transition-state theory on optB88-vdW//r2SCAN+rVV10 predicts that tricarbonyl(2,3-dimethylbutadiene)ruthenium adsorbed on a full inhibitor layer of bis(dimethylamino)dimethylsilane (bound by SiMe2(NMe2)2 + H* → SiC4H12N* + C2H7N; 0.7 per nm²) on SiOCH, modeled as methylated amorphous SiO$_{2}$ with 2.8 Si-CH$_{3}$ and 1.4 OH per nm² (1.45 nm² surface unit cell) (remark: not checked against measurements; one patch of a glass that a learned potential made; the slab may have a lower form; with estimated vibrations) has a log10[k$_{des}$,mol (s⁻¹)] at 150 °C of 9.9, a log10[k$_{des}$,mol (s⁻¹)] at 250 °C of 11.5 and a log10[k$_{des}$,mol (s⁻¹)] at 350 °C of 12.6.